Computed values

Crystal & Symmetry & Theory & Result \\
\hline
LaCeO$_{2}$Cl$_{2}$ & P4mm & r²SCAN+U shifted to the HSE06 gap & onset of direct absorption at 1 per μm 4.96 eV; theoretical onset above band gap 1.51 eV; onset of direct absorption at 10 per μm 7.03 eV; direct absorption at 589 nm 0.00 per μm; efficiency of an ideal solar cell 0.5 μm thick by direct absorption 0.0 % \\
Cs$_3$Na$_2$NpS$_6$ & C2/m, No. 12 & r²SCAN+rVV10 & hole mass (at 2° from [101]) 1.2 m_e; hole mass (along b) 1.7 m_e; hole mass (at 5° from [10−1]) 6.3 m_e \\
Cs$_2$F$_8$U & Imm2, No. 44 & r²SCAN & electrons per atom (filled shells, Cs 5p) 5.9; band centre from the valence band top (filled shells, Cs 5p) -4.03 eV; electrons per atom (filled shells, U 6d) 1.3; band centre from the valence band top (filled shells, U 6d) -2.66 eV; electrons per atom (filled shells, U 5f) 2.2; band centre from the valence band top (filled shells, U 5f) -1.72 eV \\
CoPdPt$_2$ & R3m, No. 160 & r²SCAN & magnetisation 0.65 T; spin polarisation at Fermi level -63 % \\